DFT results

crystal	space group	theory	remark	result
AuGa2Pd3	No. 72	r²SCAN	-	formation energy from the elements -0.47 eV/atom
AlGaLa2Ni4	No. 164	r²SCAN	-	lightness (L*) 79; CIELAB a* (+ red, − green) 0.00; CIE b* 4; colour coordinate C* (CIELAB) 4
B7ReY3	No. 63	r²SCAN	-	average Bader volume per Y atom 13.7 Å³; average Bader volume per Re atom 15.1 Å³; average Bader volume per B atom 10.7 Å³
B2LaN2Ni2Y	No. 99	r²SCAN	-	unscreened Drude ħω_p 4.46 eV; minimum unscreened plasma energy over polarizations 4.41 eV; lowest volume plasmon energy E_p 14.76 eV; solar energy absorption of an opaque layer 50 %; T_vis of a 10 nm film 47 %; width of the photon-energy range with hyperbolic dispersion 0.00 eV
CoS2	Pnma	r²SCAN	-	conduction-band effective mass 1.30 m_e
C5TaTi4	No. 87	r²SCAN	metallic, and in good metals electrons carry most of the heat	electronic thermal conductivity from the Wiedemann–Franz law at 300 K 53 W/(m K); bulk-to-shear modulus ratio 1.32; longitudinal sound velocity 8.99 km s⁻¹; shear wave velocity 5.52 km s⁻¹; average sound velocity 6.09 km s⁻¹; Debye temperature T_D 832 K; κ_L,min 2.3 W/(m K)
NaS6Sr3Ta	No. 167	r²SCAN	-	conduction-band effective mass 0.88 m_e
Fr4Se4Ti	No. 121	r²SCAN with spin–orbit coupling	-	r2SCAN band gap with spin-orbit coupling 2.32 eV
TaMnRu2	P4/mmm	r²SCAN	-	bulk modulus 241 GPa
C4H12N6O4S2	C2/c	r²SCAN+rVV10	-	energy offset between the first and second valence bands 0.10 eV
Cu2O9Ra4Sc2	No. 69	r²SCAN+U	-	average Bader volume per Ra atom 27.0 Å³; average Bader volume per Cu atom 16.1 Å³; average Bader volume per Sc atom 8.4 Å³; average Bader volume per O atom 14.1 Å³
Cu4Ge4Tb3	No. 71	r²SCAN	-	wavelength of the dip in R(λ) 540 nm; reflectance at the dip 43 %